Calculations on a freestanding (001)-oriented HfO2 thin film 4 cation layers thick, cut from the ferroelectric orthorhombic Pca2_1 phase (polar axis c, with 2 H2O taken up on each face and 1 × (H⁺ taken off on the positive face and H⁺ added on the negative face) per 26 Å² cell) with HSE06 on r²SCAN+rVV10 geometries (remark: not checked against measurements; rough, as the bare film leaves this phase) yield an energy change from the bare film (per cell, taking up H2O, negative if favorable) of -5.024 eV. Calculations on a freestanding (011)-oriented ZrO2 thin film 8 cation layers thick, cut from the ferroelectric orthorhombic Pca2_1 phase (polar axis c, with 1 H2O taken up on each face per 38 Å² cell) with r²SCAN+rVV10 (remark: this method missed its lab check; includes the effect of the field from its faces' net charge; it may have no barrier to the lower form; rough, as the bare film leaves this phase; only metastable) yield an energy change from the bare film (per H2O taken up, negative if favorable) of -1.078 eV. Calculations on a free-standing (011) film of 8 cation layers cut from polar orthorhombic (Pca21) Hf0.5Zr0.5O2 (polar axis c, Hf and Zr in alternate planes, with 1 × (O²⁻ added on the positive face and O²⁻ taken off on the negative face) per 37 Å² cell) with LDA on r²SCAN+rVV10 geometries (remark: not checked against measurements; includes the effect of the field from its faces' net charge; it may have no barrier to the lower form; rough, as the bare film leaves this phase; only metastable) yield an energy change from the bare film (per pair of charges put on the faces, negative if favorable) of 1.831 eV.